DFT results

1. the reaction CH3CH2OH* → CH3CH2O* + H* on Mo(110) precovered with 10.7 CO per nm², 1.12 nm² cell: harmonic transition-state theory on optB88-vdW//rev-vdW-DF2 (remark: the same calculation in rev-vdW-DF2 missed its lab check on clean surfaces' barriers; any barrier to entering the layer is left out) log10 of the reaction probability per collision from the gas (300 °C, if the layer doesn't block it) -4.5
2. H2(ads) → 2 H(ads) on the Ir(211) surface with a preadsorbed hfac coverage of 2.2 nm⁻², 1.82 nm² cell, hfac: hexafluoroacetylacetonate: harmonic transition-state theory on rev-vdW-DF2 (remark: this method missed its lab check on clean surfaces' barriers; any barrier to entering the layer is left out; the saddle is mainly another motion than the bond's breaking) log10 of the reaction probability per collision from the gas (300 °C, if the layer doesn't block it) 0.0
3. the reaction CH3CH2OH* → CH3CHOH* + H* on Ru(0001) precovered with 9.8 O per nm², 1.02 nm² cell: harmonic transition-state theory on RPBE//rev-vdW-DF2 (remark: the barrier may be too high, as the path starts above the reactants' lowest state; any barrier to entering the layer is left out) log10 of the reaction probability per collision from the gas (300 °C, if the layer doesn't block it) -13.4
4. surface reaction CO(ad) → C(ad) + O(ad) on Rh(211) with coadsorbed carbon at 5.6 atoms/nm², A = 1.07 nm²: harmonic transition-state theory on optB88-vdW//rev-vdW-DF2 (remark: the same calculation in rev-vdW-DF2 missed its lab check on clean surfaces' barriers; the layer has a lower arrangement that the search missed; the layer rearranges into a lower form than its reference) log10 of the reaction probability per collision from the gas (300 °C, if the layer doesn't block it) -10.1